Simulation summary

Experimentally, GaAs (F-43m) has a band gap of 1.4 eV (300 K). We ran DFT-HSE06 on wurtzite GaAs (space group P63mc) and found that its computed E_gap is 1.16 eV.
When InScAl2N4 (space group #10) (ε_[001] = +0.8%, uniaxial) is calculated with GW (G₀W₀@PBEsol), the computed E_gap is 2.98 eV.
When CoCuLi4O4 (space group #10) is calculated with DFT-PBEsol, the computed E_gap is 0.00 eV.
We ran DFT-PBEsol on Cd4Mg2Se3Te3 (space group #156) (ε_[11-20] = -1.6%, uniaxial) and found that its computed E_gap is 0.35 eV.
We ran GW (G₀W₀@PBE) on scheelite zirconium orthogermanate and found that its computed E_gap is 5.78 eV.
We ran HSEsol on Al3NAs2 (space group #119) and found that its computed E_gap is 0.97 eV.
When In2SrP2 (space group #194) (ε_[0001] = -3%, uniaxial) is calculated with HSE06@PBE, the computed E_gap is 0.78 eV.
When Sr2LaNbO6 (space group Amm2) is calculated with DFT (LDA), the computed E_gap is 1.80 eV.